ScGaN2 [R-3m, rhombohedral], oxygen substitutional on nitrogen, 1 in 14 by SevenNet-l3i5 (machine-learned potential) → substitutional energy -2.5 eV
Ge5C3 [P-43m, cubic] by LDA → bulk modulus B_0 142 GPa
Zr2PtNi [Amm2], (010) surface, 6.7 Å film by vdW-DF-cx (remark: doubtful: it includes the strain energy of another functional's geometry) → E_surf 2.3 J m-2
fcc Co, neutral carbon interstitial, 27-atom cell by PBEsol → maximum change in position of a host atom 0.098 angstrom